DFT results

When a surface Zr atom (bonded to 6 O, and to 2 O of the adsorbate; 1.1 Å below the adsorbate-free surface's top heavy atom) beside reacted acetylacetone (enol) (split into C5H7O2 (on Zr) and H (on O)) on hydroxylated monoclinic ZrO2(-111) surface (4.5 bridging OH/nm²) (at a coverage of 0.75/nm²) is calculated with r²SCAN on r²SCAN+rVV10 geometries (remark: other products may be lower), the net Bader charge of the zirconium atom in the ground state is 2.72 e and the Bader charge on Zr in the core-hole state, including the charge of the hole is 2.75 e.
We ran DFT-r2SCAN on lanthanum incorporated on the hafnium sublattice in ordered Hf0.5Zr0.5O2 [Pc, No. 7] (defect with net charge -1 in the polar orthorhombic polymorph, (001) planes occupied alternately by hafnium and zirconium) and found that its mean Bader charge per atom for 2 Zr atoms lying 3.5 Å from the defect center is 2.66 e, its mean Bader charge per atom for 2 Zr atoms lying 3.6 Å from the defect center is 2.67 e, its q_Bader(Hf) for one atom 3.6 Å from the defect center is 2.65 e, its q_Bader(O) for one atom 3.6 Å from the defect center is -1.33 e, its q_Bader(Zr) for one atom 3.7 Å from the defect center is 2.65 e and its q_Bader(Hf) for one atom 3.8 Å from the defect center is 2.63 e.